DFT results

Formula & Space group & Functional & Remark & Alloy formation enthalpy from the Cmmm parent compounds Re2CoSn3 and Re2NiSn3 [meV per atom] \\
\hline
orthorhombic Re4CoNiSn6 intermetallic & Immm, orthorhombic & GGA-PBEsol & doubtful: the cell and its end members may not have kept one structure & -5.713 \\